Calculated properties

At the r2SCAN+rVV10 level, the reaction As-Se + H2O → As-OH + H-Se of one molecule with one As-Se bond in As2Se3 glass (at one 2.52 Å bond picked for a low transition state, with the attacked As bonded to 3 Se, and the leaving Se to 2 As at an angle of 87° to the bond, at the transition state) (remark: a learned potential made the glass) shows a Bader atomic charge Q of the attacked arsenic centre of 0.88 e, a net atomic charge of the leaving Se from Bader analysis of -0.44 e, a Bader charge of the molecule-derived O of -1.16 e and a Bader charge on the transferred H atom of 0.31 e.